Computed values

Calculations on a (10-10)-oriented Ni3Co3W2 surface in R32 (7.7 Å film) with DFT-r2SCAN (remark: doubtful) yield a density of states N(E) averaged over approximately E_F ± 0.2 eV of 0.776 states/eV per atom, a spin polarization P close to the Fermi level of -19.76 % and a maximum local spin moment of 1.757 μ_B.
With DFT-r2SCAN, we obtain for a (100)-oriented MoCs2OBr5 surface in I4mm (15.0 Å film) a magnetic moment per atom of 0.11 Bohr magnetons per atom.
With OFR2, we obtain for Ce_Ba in MoBaO3 in R-3m (1 in 7) an energy of substitution of 0.85 eV.
Calculations on Nb_V in Al5V4 in I4/mmm (1 in 12) with DFT-r2SCAN yield an energy of substitution of -0.13 eV.
With DFT-r2SCAN, we obtain for a (100)-oriented SnAu3In surface in Pmmn (11.1 Å film) an electron work function of 4.34 eV.
Calculations on H_i^0 in Ga8Co4Y in I4/mmm (26-atom cell, from the pure elements) with N12 (remark: doubtful: it includes the strain energy of another functional's geometry) yield a formation energy E_f of 0.20 eV.
With DFT-HSE06, we obtain for a (11-20)-oriented ordered SrAuP0.5As0.5 surface in P-6m2 (6.6 Å film) an electron affinity χ of 3.72 eV.
With SCAN+rVV10, we obtain for Vac_Ni^0 (next to 8 Al and 6 Ni) in Al2CuNi3 in P4/mmm (24-atom cell, from the pure elements) a formation energy E_f of 1.70 eV.
With DFT-HSE06, we obtain for Al_Nb (7-fold site) in Nb5Se4 in I4/m (1 in 15) (remark: doubtful: it includes the strain energy of another functional's geometry) an energy of substitution of 1.58 eV.
With GAM, we obtain for Vac_Pt^0 in a sheet of PtAcI (24-atom cell) an electron affinity χ of 4.12 eV.
With DFT (LDA), we obtain for a (100)-oriented ZnNiIrTa surface in I-4m2 (7.8 Å film) a density of states N(E) averaged over approximately E_F ± 0.2 eV of 0.733 states/eV per atom.
Experimentally, SiC (α, P63mc) has an electron mass of 0.6 m_e (averaged effective mass). With r2SCAN+D3(BJ), we obtain for SiC in P42/mnm a conduction-band effective mass of 0.36 mₑ.
Calculations on a (0001)-oriented Pt3Te8 surface in R-3 (10.8 Å film) with DFT-r2SCAN yield a surface formation energy of 0.34 J m⁻².
Calculations on Sn_Sb (site 3 of 3) in ordered AlAs0.625Sb0.375 in P1 (1 in 6) with DFT-HSE06 (remark: doubtful: it includes the strain energy of another functional's geometry) yield an energy of substitution of 1.58 eV.
With r2SCAN+rVV10, we obtain for H_O (4-fold site) in orthorhombic SnCd2O4 (1 in 16) an energy of substitution of 4.51 eV.
Calculations on Ga substituting for Ge (site 1 of 2) in Ag4CdGe2S7 in Cc (1 in 4) with DFT-HSE06 yield a theoretical maximum gap around the Fermi energy of 1.721 eV and a theoretical electronic gap between occupied and empty levels of 0.000 eV.
With DFT-PBEsol, we obtain for a vanadium dopant on a Nb site (site 2 of 3) in ZnIr4Nb5 in P4/mmm (1 in 20) a density of states N(E) averaged over approximately E_F ± 0.4 eV of 0.815 states/eV per atom.
With r2SCAN+SOC, we obtain for the (110) surface of TaAs2 in I4/mmm (9.6 Å film) a density of states N(E) averaged over approximately E_F ± 0.2 eV of 0.318 states/eV per atom.
Calculations on AlRh8Mg4Si3 in Pm-3m with DFT-r2SCAN yield a density of states N(E) averaged over approximately E_F ± 0.4 eV of 0.217 states/eV per atom and an E_mix (ref. MgRh2Si and MgRh2Al, both Fm-3m) of -27.31 meV per atom.
With DFT-r2SCAN, we obtain for SrRh2As2 in I4/mmm a mean atomic volume of 19.9 Å³/atom.
Calculations on S_As (site 1 of 3) in Ga7BAs4Sb4 in Amm2 (1 in 8) with DFT-r2SCAN yield a lattice constant a of 4.115 angstrom, a cell length b of 8.213 angstrom, a length of lattice vector c of 23.10 angstrom, a ⟨d⟩ from the doped site to its 4 NNs of 2.497 angstrom and a change in average atomic volume of 0.426 %.
With DFT (LDA), we obtain for CuNi2S6 in C2/m a density of states N(E) averaged over approximately E_F ± 0.4 eV of 0.536 states/eV per atom.
With SevenNet-l3i5 (machine-learned potential), we obtain for a (10-10)-oriented MnScGe surface in P-62m (22.6 Å film) a surface formation energy of 1.51 J m⁻².
With DFT-HSE06, we obtain for Rb3AsS4 in I-43m a lattice constant a of 8.053 angstrom, a theoretical density of 2.923 g/cm³, an average nearest-neighbor distance of 2.598 angstrom and an average distance between As and its 4 nearest neighbours of 2.182 angstrom.